r²SCAN+rVV10 predicts that the reaction O-H* + O-Ga(OH)2* → (O)2Ga(OH)* + H2O (condensation; following O-H* + GaMe3 → O-GaMe2* + CH4 and then O-GaMe2* + H2O → O-GaMe(OH)* + CH4 and then O-GaMe(OH)* + H2O → O-Ga(OH)2* + CH4; the grafted Ga is bonded to one O and one OH of the surface) on hydroxylated α-Al2O3(0001) slab carrying 15.3 bridging OH groups per square nanometre (1.37 nm² cell) (remark: not checked against measurements) has an E_a of 0.80 eV and a back-reaction barrier from the surface-bound products of 0.46 eV. r²SCAN+rVV10 predicts that the etch step (*O)SiF3 + HCOOH(g) → *OH + SiF3(OCHO)(g) (HCOOH breaking the last Si-O back bond; once the site has reacted with 2 HF) on single-silanol-terminated (101) surface of α-cristobalite SiO2 with a hydroxyl density of 4.9 nm⁻² (1.63 nm² cell) (remark: this method missed its lab check on barriers; a higher saddle may lie on the way; the saddle covers only a later part of the step; the saddle may be that of another motion) has an E(TS) − E(adsorbed reactants) of 1.03 eV, a relative TS energy (separated reactants = 0) of 0.26 eV and an overall barrier height (greatest energy of any state above any preceding one, desorption steps included) of 1.32 eV. RPBE//r²SCAN+rVV10 gives the etch step (*As)2(*AsBr)InBr → the surface without it + InBr(g) (InBr leaving; once the site has reacted with 1 Br2) on bare InAs(110) surface (1.57 nm² cell) (remark: not checked against measurements; the saddle covers only part of the step) an energy barrier of 1.91 eV and an overall barrier height with desorption, max(E_j − E_i) for state j after state i of 1.91 eV. HSE06-D3(BJ)//r²SCAN+rVV10 predicts that the reaction N-H* + Ga(NMe2)3 → N-Ga(NMe2)2* + HNMe2 (first ligand exchange) on β-Si3N4(0001) terminated with 6.0 NH2 and 6.0 NH groups per nm² (1.50 nm² cell) (remark: r2SCAN+rVV10 missed its lab check on barriers) has an E(TS) − E(adsorbed reactants) of 0.60 eV, a relative energy of the TS (separated reactants = 0) of -0.62 eV, a back-reaction barrier from the surface-bound products of 1.04 eV and an overall kinetic barrier (largest E_later − E_earlier over all pairs of states, counting desorption) of 1.13 eV. rev-vdW-DF2//r²SCAN+rVV10 predicts that the reaction O-AlMe(OiPr)* + H2O → O-Al(OH)(OiPr)* + CH4 (co-reactant's ligand exchange; following O-H* + AlMe2(OiPr) → O-AlMe(OiPr)* + CH4; the grafted Al is bonded to one O and one OH of the surface) on hydroxylated m-HfO2(-111) (2.3 terminal OH nm⁻², 2.3 bridging OH nm⁻²) (1.31 nm² cell) (remark: r2SCAN+rVV10 missed its lab check on barriers; a higher saddle may lie on the way; the barrier may be largely the molecule's release from another site) has a surface reaction barrier from the adsorbed reactant, E_act of 1.74 eV, a saddle-point energy relative to the separated reactants of 0.49 eV and a reverse barrier height with respect to the products in their adsorbed state of 2.06 eV. RPBE//r²SCAN+rVV10 predicts that the reaction C2H5* + H* → C2H6(g) (recombinative desorption) at two bonded surface atoms (In-C2H5 and N-H) on InN (11-20) surface, otherwise clean (1.40 nm² cell) (remark: r2SCAN+rVV10 missed its lab check on barriers) has an activation energy E_a of 1.70 eV and a ΔE‡_rev (referenced to an intermediate) of 1.48 eV. r²SCAN+rVV10 gives the reaction H* + H* → H2(g) (recombinative desorption) at the two atoms of one dimer (Si-H and Si-H) on 3C-SiC(001)-2×1:H (1.52 nm² cell) (remark: this method missed its lab check on barriers; a higher saddle may lie on the way; other bonds change too) an activation energy E_a of 3.51 eV and a reverse barrier height with respect to the products in their adsorbed state of 0.42 eV. HSE06-D3(BJ)//r²SCAN+rVV10 with a CCSD(T) cluster correction gives the etch step (*Si)GeH3 → *SiH + GeH2(g) (GeH2 leaving; once the site has reacted with 2 H2) on (100)-oriented Si0.5Ge0.5 with a 2×1 surface whose dimer atoms each carry one H (at the Ge that starts bonded to H at 1.53, H at 1.53, H at 1.54 and Si at 2.40 Å, whose 1.53 Å bond breaks, whose 2.40 Å bond breaks, 1.22 nm² cell) (remark: r2SCAN+rVV10 missed its lab check on barriers; a lower path may exist; one random arrangement of the alloy; the products lie above the transition state; the saddle covers only part of the step) a reaction barrier of 1.52 eV and an overall barrier height (greatest energy of any state above any preceding one, desorption steps included) of 1.91 eV.